Compound  System  Functional  Remark  Result
amorphous Al₂O₃ with 7.2 OH groups/nm²  Al atom (bonded to C and 2 Cl, and to O of the surface) of intact adsorbed AlMeCl2, coverage 0.90 per nm²  r2SCAN+rVV10  one small patch, and a learned potential made the glass; the surface is metastable, as it has a lower form  bond length Al-C 1.93 Å; shortest bond length Al-Cl 2.18 Å; longest bond length Al-Cl 2.19 Å; bond length Al-O (to the surface) 1.82 Å; height above the adsorbate-free surface's top heavy atom 0.9 Å
Ru(0001), with a quarter layer of O in hcp hollows (2×2)  Al atom (bonded to 2 C and Cl, and to O of the surface) of intact adsorbed AlMe2Cl, coverage 0.99 per nm²  r2SCAN+rVV10  -  bond length Al-C 1.95 Å; bond length Al-Cl 2.34 Å; bond length Al-O (to the surface) 1.84 Å; height above the adsorbate-free surface's top heavy atom 1.8 Å
Si(100)-(2×1), with one F on each dimer atom  Al atom (in CH3AlCl; bonded to C and Cl, and to 2 F of the surface) of reacted AlMe2Cl (split into CH3AlClF (with F from the slab, on F) and CH3 (on Si)), coverage 0.85 per nm²  r2SCAN+rVV10  other products may be lower  bond length Al-C 1.92 Å; bond length Al-Cl 2.14 Å; shortest bond length Al-F (to the surface) 1.69 Å; longest bond length Al-F (to the surface) 1.92 Å; height above the adsorbate-free surface's top heavy atom 0.6 Å
bare Pnma-NiSi(010) (shortest cell edge along b)  Al atom (in CH3Al; bonded to C, and to Ni and 2 Si of the surface) of reacted AlHMe2 (split into CH4Al (on Ni and Si) and CH3 (on Si)), coverage 0.89 per nm²  r2SCAN+rVV10  the thin slab distorts; the surface is metastable, as it has a lower form; other products may be lower  bond length Al-C 1.96 Å; bond length Al-Ni (to the surface) 2.54 Å; shortest bond length Al-Si (to the surface) 2.54 Å; longest bond length Al-Si (to the surface) 2.60 Å; height above the adsorbate-free surface's top heavy atom 1.5 Å
clean, dimerized Si₀.₅Ge₀.₅(100) with p(2x2) dimer buckling  Al atom (in C4H10Al; bonded to 2 C, and to Ge of the surface) of reacted AlEt3 (split into C4H10Al (on Ge) and C2H5 (on Si)), coverage 0.82 per nm²  r2SCAN+rVV10  one random arrangement of the alloy; other products may be lower  bond length Al-C 1.96 Å; bond length Al-Ge (to the surface) 2.45 Å; height above the adsorbate-free surface's top heavy atom 1.5 Å
(101)-oriented α-cristobalite SiO₂ with a single-silanol surface concentration of 4.9 × 10¹⁴ cm⁻²  Al atom (bonded to C and 2 Cl, and to O of the surface) of intact adsorbed AlMeCl2, coverage 0.61 per nm²  r2SCAN+rVV10  -  bond length Al-C 1.93 Å; shortest bond length Al-Cl 2.14 Å; longest bond length Al-Cl 2.18 Å; bond length Al-O (to the surface) 1.89 Å; height above the adsorbate-free surface's top heavy atom 1.8 Å
TiN(111), with a full layer of O in the places of the next N, and H on one O in three  Al atom (bonded to 3 C, and to O of the surface) of intact adsorbed AlMe3, coverage 1.08 per nm²  r2SCAN+rVV10  an idealized termination  bond length Al-C 1.99 Å; bond length Al-O (to the surface) 1.91 Å; height above the adsorbate-free surface's top heavy atom 1.9 Å
NH₂- and NH-covered beta-phase Si₃N₄(0001) (6.0 and 6.0 per nm², respectively)  Al atom (in CH3AlCl; bonded to C and Cl, and to 3 N of the surface) of the adsorbed product of the step N-H* + AlMe2Cl → N-AlMeCl* + CH4, coverage 0.67 per nm²  r2SCAN+rVV10  the product may have lower forms  bond length Al-C 1.99 Å; bond length Al-Cl 2.23 Å; shortest bond length Al-N (to the surface) 1.86 Å; longest bond length Al-N (to the surface) 2.24 Å; height above the adsorbate-free surface's top heavy atom 0.2 Å
gaseous tris(tert-butyl)aluminium (Al(tBu)3)  Al atom (bonded to 3 C), isolated molecule  r2SCAN+rVV10  -  bond length Al-C 2.00 Å